Simulation summary

* ThOs₂ (Fd3̄m): GGA-PBEsol ρ_ph(300 K) along the most conductive axis 93.46 micro-ohm cm, resistivity anisotropy ρ_max/ρ_min 1.00, phonon-limited electrical resistivity at 77 K from the Ziman formula 19.29 micro-ohm cm, phonon-limited temperature coefficient of resistivity α (300 K) 0.34 % per K, Drude relaxation time at 300 K 6.2 fs, ħω_p (PBEsol) 2.90 eV
* BaPt2Al2 (I4/mmm): r²SCAN ρ_ph(300 K) along the most conductive axis 11.44 micro-ohm cm, resistivity anisotropy ρ_max/ρ_min 3.49, phonon contribution to the resistivity at 77 K (Ziman formula, r2SCAN meta-GGA) 3.04 micro-ohm cm, temperature coefficient of the phonon-limited resistivity at 300 K in r2SCAN 0.35 % per K, Drude mean free time of electrons at 300 K from the r2SCAN functional 12.7 fs, plasma energy ħω_p (r2SCAN) 5.07 eV
* La₂AlSi₂ (Immm): GGA-PBEsol ρ_ph(300 K) along the most conductive axis 45.64 micro-ohm cm, resistivity anisotropy ρ_max/ρ_min 1.85, phonon-limited electrical resistivity at 77 K from the Ziman formula 9.55 micro-ohm cm, phonon-limited temperature coefficient of resistivity α (300 K) 0.37 % per K, Drude relaxation time at 300 K 6.2 fs, ħω_p (PBEsol) 3.57 eV
* ScAs (P6₃/mmc): GGA-PBEsol ρ_ph(300 K) along the most conductive axis 18.08 micro-ohm cm, resistivity anisotropy ρ_max/ρ_min 1.45, phonon-limited electrical resistivity at 77 K from the Ziman formula 2.09 micro-ohm cm, phonon-limited temperature coefficient of resistivity α (300 K) 0.39 % per K, Drude relaxation time at 300 K 31.5 fs, ħω_p (PBEsol) 2.77 eV